Simulation summary

According to PBEsol on HSE06 geometries, the complex formed by a Zr atom occupying an In lattice site and an interstitial F atom (Zr_In–F_i) in bixbyite In2O3 (charge +1, spin 1/2, on the In site with 6 O at a mean 2.19 Å, about C1 symmetry, nucleus: F with 1 Zr at 2.09 Å, 1 In at 2.17 Å and 1 O at 2.23 Å, part of the defect, 2.23 Å from the atom with the most spin) (remark: a lower, rearranged state exists) has a ∫(ρ↑ − ρ↓) dV over the atom's Voronoi cell of 0.087 electrons.